Simulation summary

Calculations on Rb4Pa3PuS12 (Im-3m, #229) with r2SCAN+rVV10 yield a me* of 7.00 m₀.
Calculations on K2Na3OsO6 (C2/m, #12) with r2SCAN yield a me* of 5.70 m₀.
With r2SCAN, we obtain for TlAgMoO4 (P2_1/m, #11) a me* of 1.20 m₀.
With r2SCAN+rVV10, we obtain for Tl3Sc2PuSe6 (C2/m) a me* of 13.00 m₀.
Calculations on CsKCl2F2 (I4mm, #107) with r2SCAN yield a me* of 2.90 m₀.
With r2SCAN+rVV10, we obtain for PbBi4Te7 (P-3m1, #164) a me* of 0.26 m₀. When it is measured, the electron mass is 0.29 m_e (298 K, effective carrier mass, strongly degenerate n-type, plasma-edge reflectivity).
With r2SCAN, we obtain for AmOS (Cmce, #64) a me* of 19.00 m₀.
Calculations on AcI2Cl (Cmcm) with r2SCAN+rVV10 yield a me* of 1.10 m₀.
With r2SCAN, we obtain for NaLi3Nb4O12 (Im-3, #204) a me* of 0.57 m₀.
Calculations on Fe2P2O7 (P2_1/c, #14) with r2SCAN+U yield a me* of 16.00 m₀.
Calculations on Cs6Ag2Br3Cl (C2/m, #12) with r2SCAN+rVV10 yield a me* of 0.66 m₀.
Calculations on Na2TlBO3 (Pmmn) with r2SCAN yield a me* of 0.67 m₀.